Calculated properties

formula, space group, case, functional, remark, result
free-standing 2H-MoS2 monolayer containing Cl_S next to V_S in the opposite S sublayer, -, -, r²SCAN+rVV10, not checked against measurements, E_form (neutral) relative to the isolated Cl2 molecule and α-S 3.37 eV
Cu at the Σ13 symmetric tilt grain boundary of hcp Ru with boundary plane (31-40) and tilt axis [0001], -, "substituting for Ru 0.9 Å from the boundary plane, one solute atom per 0.83 nm²", r2SCAN, this method missed its lab check, E_seg relative to a substitutional site in bulk Ru (negative if bound) -0.56 eV
CH3C(O)CHCCH2(ads) → CH3CCHCCH2(ads) + O(ads) on Si-terminated PtSi(011) (axes b < a < c), -, -, rev-vdW-DF2, not checked against measurements; the surface itself rearranges, reaction energy with each species adsorbed separately -0.09 eV
bare monoclinic WO3(001), -, "ordered monolayer of the phosphonic acid C12H27O3P (R-PO(OH)2 → RPO3H* + H*, R = dodecyl, H* on a surface anion), 3.69 molecules per nm², 2 per cell", optB88-vdW on rev-vdW-DF2 geometries, "not checked against measurements; protons moved, so the layer isn't quite the equation's product", monolayer formation energy per molecule from the uncoated substrate and the vapor (negative values favorable) -3.34 eV
TiF2* dissociation into TiF* and F* on the Si-terminated C49-TiSi2(021) surface (a < c < b), -, -, harmonic transition-state theory on optB88-vdW//rev-vdW-DF2, the same calculation in rev-vdW-DF2 missed its lab check on barriers, "300 °C reverse rate constant per site at unit coverages, log10(k/s⁻¹) 8.2"
4H-SiC, P63mc, "Be on Si's site, on the hexagonal site of Si, net spin 1 μB at charge -1 and 0 μB at charge -2", HISS, such values missed their lab check, PL band width W(0 K) for electron capture by the -1 state 0.55 eV; PL band width W(0 K) for hole capture by the -2 state 0.45 eV
bare (111)-oriented copper surface, -, "ordered monolayer of the carboxylic acid C13H23F3O2 (R-COOH → RCOO* + ½ H2, R = 12,12,12-trifluorododecyl), 3.64 molecules per nm², 1 per cell", BEEF-vdW on rev-vdW-DF2 geometries, not checked against measurements, monolayer formation energy per molecule from the uncoated substrate and the vapor (negative values favorable) -1.22 eV; bare-substrate work function 4.99 eV
free-standing β-Ga2O3 (001) slab (C2/m phase) with 4 cation layers, -, "indexed on a 12.2 × 3.0 × 5.8 Å cell, bare", r²SCAN+rVV10, not checked against measurements; it may have no barrier to the lower form; only metastable, E_surf (mean of both faces) 2.08 J m-2; energy relative to the bulk β (C2/m) phase 605.1 meV per cation; relative energy (vs. this slab's lowest-energy structure found) 112 meV per cation; size of the vacuum-level shift from one face to the other 1.42 eV
tantalum metal, "Im-3m, No. 229", "in shear on (123) along [11-1], other stresses relaxed", r2SCAN, -, shear force per unit deformed area at 1.4% shear strain 0.80 GPa; shear force per unit deformed area at 3.5% shear strain 2.09 GPa; shear force per unit deformed area at 7% shear strain 3.99 GPa; shear force per unit deformed area at 8.8% shear strain 4.65 GPa; shear force per unit deformed area at 9.6% shear strain 4.78 GPa; shear force per unit deformed area at 10.5% shear strain 4.74 GPa
GeSi3, "P-4m2, No. 115", "Fe incorporated on the Ge sublattice, an ordered alloy", DD-RSH-CAM, -, "shortest Fe–Si bond length, q = 0 2.43 Å; Fe off-site displacement, q = 0 0.01 Å; shortest Fe–Si bond length, q = -1 2.43 Å; Fe off-site displacement, q = -1 0.02 Å"
metal-insulator-metal stack of amorphous HfO2 and amorphous SiO2 with TiN(001) electrodes (oxygen excess of 1.7 nm⁻²), -, "Hf atom (bonded to 5 O at 2.02 to 2.19 Å, 1 F at 2.14 Å and 1 N at 2.19 Å; bonded to the added F; 2.2 Å into the amorphous HfO2 from the electrode's outer plane) at interstitial F (1.8 Å into the amorphous HfO2 from the electrode's outer plane) in a stack", PBEsol ΔSCF on r²SCAN geometries, "atoms' shifts narrowly missed their lab check; one small model of the interface; includes a wider rearrangement of the stack; without the defect, a final state screened by an electron from the metal, up to 1 eV under the poorly screened one; a final state screened by an electron from the metal, up to 1 eV under the poorly screened one; the frozen core made Hf's shifts 21% too large in test molecules", "defect-induced shift in the Hf 4f binding energy of the same atom 0.43 eV; Hf 4f core-level shift in the initial-state approximation, with respect to the same atom in the absence of the defect 0.36 eV; final-state term of ΔE_B(Hf 4f) relative to the same atom in the defect-free model 0.07 eV"
a-Ta2O5 (4.7 OH/nm²), -, "reaction [C6H6N]* + MoCl5 → Cl* + [C6H6N]MoCl4* at a full inhibitor layer of aniline (bound by aniline + OH* → C6H6N* + H2O; 3.9 per nm²), 1.27 nm² cell, gas at 10 Pa", transition-state theory on optB88-vdW//r²SCAN+rVV10, "not checked against measurements; from a constrained structure, not a true saddle; its electronic state is in doubt; one patch of a glass that a learned potential made; the adsorbed precursor is ionized, so this holds only at about one per cell; the slab has a lower form; the top may be a constrained point on the way into the layer; with estimated vibrations", "Arrhenius activation energy referenced to the adsorbed state at 400 °C 0.71 eV; base-10 logarithm of the unimolecular rate constant from the adsorbed state in s⁻¹ at 400 °C 7.4; log10 of the gross forward rate per site in s⁻¹ at 400 °C, not corrected for the reverse reaction 1.2"
low-cristobalite SiO2(101) carrying 4.9 single (Q³) SiOH groups per 100 Å², -, "reaction O-H* + BMe3 → O-BMe2* + CH4 (first ligand exchange), 1.63 nm² cell", HSE06-D3(BJ)//r²SCAN+rVV10 with a CCSD(T) cluster correction, not checked against measurements, "initial-state adsorption energy ΔE_ads (negative if energetically favourable) -0.42 eV; ΔE_rxn (separated reactants → separated products) -1.61 eV; net energy change for adsorption plus surface reaction, starting from separated reactants and excluding product desorption -1.75 eV; desorption energy of the gaseous byproduct 0.15 eV"
Ge-doped tetragonal Hf0.5Zr0.5O2 (P42/nmc) with 6.25% of the cation sites substituted, -, "clamped to the polar phase's (111) plane at 0% biaxial strain, in its own lowest orientation, one quasi-random Hf15Zr15Ge2O64 cell", HSE06 on r²SCAN+rVV10 geometries, not checked against measurements, calculated band gap E_g (counting any defect levels) 5.96 eV
Σ7 (321)[-111] symmetric tilt grain boundary in diamond-cubic C, -, -, r2SCAN, not checked against measurements, work of separation (W_sep) 7.19 J m-2
WSi2, I4/mmm, "C11b structure, in biaxial tension in (110), equal strains in the plane, free along its normal", PBEsol, past the first instability in r2SCAN, mean in-plane true stress σ_∥ (biaxial ε = 10%) 33.2 GPa; mean in-plane true stress σ_∥ (biaxial ε = 12%) 35.2 GPa; mean in-plane true stress σ_∥ (biaxial ε = 14%) 36.2 GPa; mean in-plane true stress σ_∥ (biaxial ε = 15%) 36.4 GPa; mean in-plane true stress σ_∥ (biaxial ε = 16%) 36.3 GPa; mean in-plane true stress σ_∥ (biaxial ε = 17%) 35.6 GPa
WSe2, P63/mmc, "2H polytype, in tension along [0001], other stresses relaxed", rev-vdW-DF2, not checked against measurements, ε_eng at peak tensile stress 10 %
amorphous InGaZnO_x (In/Ga/Zn molar ratio 1/2/1), -, "In atom (neighbours O at 2.14, 2.15, 2.26 and 2.26 Å; H at 2.23 Å; nearest metal Zn at 3.02 Å; 1.71 Å from the defect) with the most spin in its sphere at an O vacancy holding one H (charge 0; as H on metal; the missing O was bonded to 2 In, 1 Ga and 1 Zn; nearest metals In at 1.7 Å, Zn at 1.9 Å, Ga at 2.5 Å, In at 2.7 Å and Zn at 3.9 Å)", HSE06 on r²SCAN geometries, a learned potential made the glass; this form is never the stable one in HSE06, s contribution to the local spin moment in the PAW sphere 0.114 electrons; atomic p spin population (PAW sphere) 0.059 electrons; spin-up minus spin-down d occupation in the atom's PAW sphere 0.006 electrons
"hydroxylated monoclinic ZrO2(-111), with 4.5 bridging OH per nm²", -, "C atom (in C7H12NOZr; bonded to 3 H and N; one of 2 alike) of the adsorbed product of the step O-Zr(C5H5)(NMe2)2* + H2O → O-Zr(C5H5)(NMe2)(OH)* + HNMe2 (earlier: ZrCp(NMe2)3 binds at O-H and loses NMe2 as HNMe2), coverage 0.75 per nm²", r²SCAN on r²SCAN+rVV10 geometries, the product may have lower forms, ground-state Bader charge of C 0.25 e; Bader charge of C with the core hole (hole charge included) -0.81 e; Bader electron gain ΔN of the adsorbate in response to core ionization (overestimates the transferred charge) 0.17
distorted cubic TaN(100) without adsorbates, -, "C atom (in C2H6N; bonded to 3 H and N; one of 2 alike) of reacted SiMe3(NMe2) (split into C3H9Si (on N) and C2H6N (on Ta)), coverage 0.65 per nm²", r²SCAN+rVV10, "the thin slab distorts; the surface is metastable, as it has a lower form; other products may be lower", shortest C-H bond distance 1.09 Å; largest bonded C–H distance 1.12 Å; internuclear distance of the carbon-nitrogen bond 1.45 Å; height relative to the topmost heavy atom of the surface before adsorption 2.2 Å
Mo(110) surface with a 1/2 ML (2×1) oxygen overlayer in threefold sites, -, "O atom (bonded to C; O-C 1.14 Å; one of 3 alike) of intact adsorbed Mo(CO)6, coverage 0.89 per nm²", r²SCAN ΔSCF on r²SCAN+rVV10 geometries, "its lab check passed, but had no case like this; at best metastable, as a reacted form is lower", Fermi-referenced O 1s XPS binding energy calibrated to a single measured peak 532.78 eV
a-HfO2 between tungsten (110) contacts, -, W atom (bonded to 14 W at 2.71 to 3.20 Å; 4.4 Å into the electrode from the electrode's outer plane) in a stack, PBEsol ΔSCF on r²SCAN geometries, "atoms' shifts narrowly missed their lab check; one small model of the interface; the stack has a lower, rebuilt form", "XPS binding energy of W 4f7/2 with respect to the Fermi level, calibrated to a single experimental line 31.12 eV; shift in W 4f binding energy from its average over the electrode's interior tungsten atoms -0.01 eV; initial-state shift ΔE_B of the W 4f level relative to its mean in the interior of the electrode -0.01 eV; total minus initial-state W 4f core-level shift, both referenced to the mean line inside the electrode 0.00 eV"
free-standing 1T-HfSe2 monolayer with Sn at the Hf site, -, -, r²SCAN+rVV10, not checked against measurements, formation energy when neutral (from α-Sn and hcp Hf) 3.76 eV
wurtzite AlN with In on 12.5% of the cation sites and Y on 12.5% of the cation sites, -, "stress-free, one quasi-random Al36In6Y6N48 cell, single domain", r2SCAN, not checked against measurements, "33 component of the piezoelectric stress tensor e 1.65 C m⁻²; 31 component of the piezoelectric stress tensor e -0.67 C m⁻²; 15 component of the piezoelectric stress tensor e -0.38 C m⁻²; e31,f -1.31 C m⁻²"